First-principles data

LuTa$_{7}$O$_{19}$ (P$\bar{6}$c2); r²SCAN; conduction-band density-of-states effective mass: 11 m_0; 300 K effective density of conduction-band states N$_{C}$: 9.5e+20 cm^-3; energy distance from the lowest conduction band to the next: 0.00 eV; hole eff. mass: 7.0 m_0; m$_{dh}$*: 8.1 m_0; effective valence band density of states (300 K): 5.8e+20 cm^-3
CaCrF5 (C2/c); r²SCAN+U; conduction-band density-of-states effective mass: 7.0 m_0; 300 K effective density of conduction-band states N$_{C}$: 4.6e+20 cm^-3; ΔE to next CB (same spin): 0.76 eV; hole eff. mass: 22 m_0; m$_{dh}$*: 18 m_0; effective valence band density of states (300 K): 1.9e+21 cm^-3
AgCrHfS$_{4}$ (Cm); r²SCAN; conduction-band density-of-states effective mass: 2.0 m_0; 300 K effective density of conduction-band states N$_{C}$: 7.2e+19 cm^-3; ΔE to next CB (same spin): 0.03 eV; hole eff. mass: 0.75 m_0; m$_{dh}$*: 0.93 m_0; effective valence band density of states (300 K): 2.2e+19 cm^-3
CdNiRhF$_{6}$ (P$\bar{3}$1c); r²SCAN+U; conduction-band density-of-states effective mass: 3.5 m_0; 300 K effective density of conduction-band states N$_{C}$: 1.7e+20 cm^-3; ΔE to next CB (same spin): 0.07 eV; exchange splitting between the conduction band minima of the two spin channels: 0.60 eV; hole eff. mass: 7.9 m_0; m$_{dh}$*: 5.0 m_0
NaMgUBr6 (P-31c); r²SCAN+U; conduction-band density-of-states effective mass: 6.0 m_0; 300 K effective density of conduction-band states N$_{C}$: 3.7e+20 cm^-3; ΔE to next CB (same spin): 0.00 eV; exchange splitting between the conduction band minima of the two spin channels: 0.27 eV; m$_{dh}$*: 31 m_0; effective valence band density of states (300 K): 4.4e+21 cm^-3
CrAsSe3 (Pnma); r²SCAN+rVV10; conduction-band density-of-states effective mass: 0.33 m_0; 300 K effective density of conduction-band states N$_{C}$: 4.7e+18 cm^-3; ΔE to next CB (same spin): 0.14 eV; exchange splitting between the conduction band minima of the two spin channels: 0.15 eV; hole eff. mass: 1.1 m_0; m$_{dh}$*: 0.87 m_0
NH$_{4}$CuWSe$_{4}$ (P1); r²SCAN+rVV10; conduction-band density-of-states effective mass: 2.5 m_0; 300 K effective density of conduction-band states N$_{C}$: 9.8e+19 cm^-3; energy distance from the lowest conduction band to the next: 0.20 eV; hole eff. mass: 1.5 m_0; m$_{dh}$*: 2.4 m_0; effective valence band density of states (300 K): 9.5e+19 cm^-3
BiMn3O8 (P4332); r²SCAN+U; conduction-band density-of-states effective mass: 0.82 m_0; 300 K effective density of conduction-band states N$_{C}$: 1.9e+19 cm^-3; ΔE to next CB (same spin): 0.24 eV; exchange splitting between the conduction band minima of the two spin channels: 1.76 eV; hole eff. mass: 2.3 m_0; m$_{dh}$*: 5.4 m_0
KTlCaCl$_{4}$ (I4mm); r²SCAN+rVV10; conduction-band density-of-states effective mass: 3.7 m_0; 300 K effective density of conduction-band states N$_{C}$: 1.8e+20 cm^-3; energy distance from the lowest conduction band to the next: 0.79 eV; hole eff. mass: 3.6 m_0; m$_{dh}$*: 7.8 m_0; effective valence band density of states (300 K): 5.4e+20 cm^-3
CaY$_{2}$S$_{4}$ (Cmcm); r²SCAN; conduction-band density-of-states effective mass: 0.78 m_0; 300 K effective density of conduction-band states N$_{C}$: 1.7e+19 cm^-3; energy distance from the lowest conduction band to the next: 0.02 eV; hole eff. mass: 0.91 m_0; m$_{dh}$*: 1.4 m_0; effective valence band density of states (300 K): 4.3e+19 cm^-3
Rb$_{6}$SeBr$_{2}$Cl$_{2}$ (C2/m); r²SCAN+rVV10; conduction-band density-of-states effective mass: 0.51 m_0; 300 K effective density of conduction-band states N$_{C}$: 9.2e+18 cm^-3; energy distance from the lowest conduction band to the next: 1.97 eV; hole eff. mass: 50 m_0; m$_{dh}$*: 18 m_0; effective valence band density of states (300 K): 1.9e+21 cm^-3
CeSe2I2 (C2/m); r²SCAN+rVV10; conduction-band density-of-states effective mass: 27 m_0; 300 K effective density of conduction-band states N$_{C}$: 3.4e+21 cm^-3; energy distance from the lowest conduction band to the next: 0.07 eV; hole eff. mass: 5.4 m_0; in-plane effective mass of holes: 6.2 m_0; m$_{dh}$*: 7.3 m_0